{"compound": "pristine TiN(100) compared to amorphous Si3N4 bearing NH2 (4.3 nm⁻²) and NH (4.3 nm⁻²)", "system": "initial uptake of bis(ethylcyclopentadienyl)ruthenium after the inhibitor pivalic acid (100 Pa; a full layer wherever it stays), precursor at 10 Pa", "method": "transition-state theory on optB88-vdW//r2SCAN+rVV10 (no better than guessing on published processes)", "remark": "r2SCAN+rVV10 missed its lab check on sticking probabilities; first steps on ideal surfaces, not a film's selectivity; one patch of a glass that a learned potential made; the limits are for a further step that takes 1 s or no time; the slab has a lower form; this approach missed its lab check on selectivity; uptake on Si3N4 may be too low; uptake on TiN(100) may be too low", "lower limit of log10 of the uptake rate on TiN(100) over that on Si3N4 (150 °C)": 72.3, "lower limit of log10 of the uptake rate on TiN(100) over that on Si3N4 (250 °C)": 58.5, "lower limit of log10 of the uptake rate on TiN(100) over that on Si3N4 (350 °C)": 49.2, "upper limit of log10 of the uptake rate on TiN(100) over that on Si3N4 (150 °C)": 78.7, "upper limit of log10 of the uptake rate on TiN(100) over that on Si3N4 (250 °C)": 63.7, "upper limit of log10 of the uptake rate on TiN(100) over that on Si3N4 (350 °C)": 53.6}